Computed values

Crystal & System & Theory & Remark & Energy of the corresponding bulk at the same strain with respect to unstrained monoclinic (P21/c) bulk [meV per cation] \\
\hline
slab model of the orthorhombic Pbcn ZrO$_{2}$ (100) surface (free-standing, 6 cation layers) & ε$_{∥}$ = -1.5% (biaxial), both faces clean, (hkl) in the 5.0 × 5.6 × 5.2 Å setting & one-shot HSE06 on r²SCAN+rVV10 orbitals and geometries & not checked against measurements & 132.2 \\
a free-standing (011) film of 8 cation layers cut from polar orthorhombic (Pca21) Hf0.5Zr0.5O2 & polar axis c, Hf and Zr in alternate planes, at -3% biaxial strain, bare, faces named by its polarization as cut & one-shot HSE06 on r²SCAN+rVV10 orbitals and geometries & not checked against measurements & 141.1 \\
a free-standing (110) film of 6 cation layers cut from tetragonal (P42/nmc) HfO2 & indexed on a 3.6 × 3.6 × 5.2 Å cell, at +1.5% biaxial strain, bare, held to its symmetry & one-shot HSE06 on r²SCAN+rVV10 orbitals and geometries & not checked against measurements & 172.3 \\